DFT results

The (100) surface of FePd2Ni5 (I4/mmm) (9.1 Å film) was studied in HSE, where its density of states within about 0.2 eV of the Fermi level equals 0.222 states/eV per atom, its spin polarisation near the Fermi level equals -33.94 % and its largest spin moment on one atom equals 3.504 μB.
the GeSi2(110) surface (#141) (film thickness: 6.9 Å, termination: H) was studied in HSE, where its distance between the film's outermost nuclei other than H equals 5.492 Å and its shortest distance between two atoms other than H equals 2.338 Å.
A slab model of the (110) surface of intermetallic Ru4RhAl5 (thickness ≈ 9 Å, indexed as {310} in the underlying cubic cell, In substituted for the outermost Al) was studied in optB88-vdW, where its work function equals 4.4 eV.
Li substituting for Ge (3-fold site) in a sheet of Ge2SeTe (25% Li) was studied in HSE, where its calculated widest gap near the Fermi level equals 0.556 eV and its calculated gap between filled and empty levels equals 0.000 eV.
Within r2SCAN+rVV10, a Re_Ni center in 2H-BaNiO3 (#194) (1 out of 6) is found to have a net spin moment of the cell of 3 μB and a largest spin moment on one atom of 1.163 μB.
Within r²SCAN, the intermetallic CoPt3Ni3(010) surface (#44) (t_film = 7.2 Å) is found to have a surface energy of 2.2 J/m2.
A Sn_Ga center (site 4 of 4) in intermetallic Ga7Al3 (#2) (1 out of 28) was studied in SOGGA (remark: doubtful: it includes the strain energy of another functional's geometry), where its substitution energy equals 0.2 eV.
Within GGA-PBEsol, the (100) surface of TlCuF3 (I4/mcm) (5.9 Å film) (remark: doubtful) is found to have a density of states within about 0.2 eV of the Fermi level of 0.236 states/eV per atom.
Within HSE, the (010) surface of LaY2ScO6 (lanthanum yttrium scandium oxide) (#8) (t_film = 7.4 Å) is found to have an electron affinity of 1.2 eV.
La substituting for Y in Y2Rh3PdGa4 (C222) (1 in 6) was studied in optB88-vdW, where its density of states within about 0.4 eV of the Fermi level equals 0.558 states/eV per atom.
Within PBEsol+DMFT, a neutral Ru_Mg center in MgRuO4 (magnesium ruthenium oxide) (#30) (cell size N_atoms = 24) is found to have a largest lasting moment of a d shell in the paramagnet of 0.941 μB and a largest instantaneous moment of a d shell of 1.900 μB.
Within GGA-PBEsol, the Ga4NP2As(11-20) surface (#156) (t_film = 7.4 Å) (remark: doubtful: the reference from which the result counts may be unsound) is found to have a surface energy of 0.4 J/m2.
Mg3Cd5S6Se2 (#8) was studied in r²SCAN, where its lattice constant a equals 27.91 Å, its lattice constant b equals 4.157 Å and its lattice constant c equals 7.186 Å.
Ti5ZnSb2 (I4/mcm) was studied in HSE, where its calculated band gap equals 0.0 eV.
A neutral Zn_Ga center in intermetallic TiRh4Zn2Ga (#123) (cell size N_atoms = 32) was studied in r²SCAN, where its density of states within about 0.4 eV of the Fermi level equals 0.264 states/eV per atom.
Within sX-LDA, the intermetallic AuAgSn2(010) surface (#11) (t_film = 6.5 Å) is found to have a calculated band gap of 0.0 eV.
Ag substituting for Au in AuCu5Zn2 (Pbam) (1 in 4) was studied in r²SCAN, where its density of states within about 0.4 eV of the Fermi level equals 0.279 states/eV per atom.
Hg3Zn2Te5 (Imm2) was studied in GGA-PBEsol, where its bulk modulus equals 45 GPa.
Within GGA-PBEsol, Ba2ScN4 (barium scandium nitride) (#139) is found to have a density of states within about 0.4 eV of the Fermi level of 0.985 states/eV per atom.
Li2In4Bi2SeS3 (C2) was studied in HSE, where its volume equals 28 Å³/atom.
Within r2SCAN+D3(BJ), PdTaF6 (palladium tantalum fluoride) (#12) is found to have a formation energy of -2.7 eV/atom.
Within GGA-PBEsol, Se substituting for Bi (8-fold site) in Ba2ZnBi2 (Cmc21) (1 in 12) (remark: doubtful) is found to have a substitution energy of -1.5 eV.
Within GGA-PBEsol, the intermetallic VW8(110) surface (#139) (t_film = 19.9 Å) is found to have a work function of 4.9 eV.
Within r²SCAN, Cr substituting for Sn in cubic BaSnO3 (Pm-3m) (1 in 8) is found to have a lattice constant a of 4.107 Å, a mean distance from the doped site to its 6 nearest neighbours of 1.980 Å and a change in volume per atom of -1.745 %.